First-principles data

With transition-state theory on optB88-vdW//r2SCAN+rVV10, we obtain for the reaction O-[C6H11]* + MoO2Cl2 → O-MoOCl2(O[C6H11])* at a full inhibitor layer of 3-hexyne (bound by hexyne + H* → C6H11*; 2.5 per nm²), less one molecule per cell, on non-crystalline HfO₂ with 6.7 surface OH groups per square nanometer (in-plane cell area 1.19 nm², pressure of the gas 10 Pa) (remark: not checked against measurements; from a constrained structure, not a true saddle; one patch of a glass that a learned potential made; with estimated vibrations) a lg(k/s⁻¹) for the reaction starting from the adsorbed state, 400 °C of 0.8.
With transition-state theory on rev-vdW-DF2//r2SCAN+rVV10, we obtain for the reaction [C8H20NSi]* + HfCl4 → Cl* + [C8H20NSi]HfCl3* at a full inhibitor layer of butyl(dimethylamino)dimethylsilane (bound by SiMe2(nBu)(NMe2) → SiC8H20N* + ½ H2; 2.0 per nm²) on bare tungsten(110) (in-plane cell area 1.48 nm², pressure of the gas 10 Pa) (remark: not checked against measurements; from a constrained structure, not a true saddle; with estimated vibrations) a lg(k/s⁻¹) for the reaction starting from the adsorbed state, 250 °C of 0.6.